Q: What does a mean-field microkinetic model on optB88-vdW//rev-vdW-DF2 (worse than guessing on published processes) give for thermal ALD of CoSi2 on Si-terminated CoSi2(111) using Co(acac)3 followed by Si3H8 (doses: 10 Pa for 2 s then 100 Pa for 10 s, with 5 s purges, acac: acetylacetonate) (remark: this model missed its lab check; growth from the precursor alone may be false; the model has no sink for the precursor's carbon, so any that stays limits growth; no growth of CoSi2, with solid SiO2 favoured; that may be false, as this functional puts deposition too far uphill; not yet steady)?
A: The net Co atom uptake per ALD cycle at 300 °C is 0.012 atoms/nm², the net Si atom uptake per ALD cycle at 300 °C is 0.024 atoms/nm², the net Co atom uptake per ALD cycle at 400 °C is 0.0057 atoms/nm² and the net Si atom uptake per ALD cycle at 400 °C is 0.011 atoms/nm².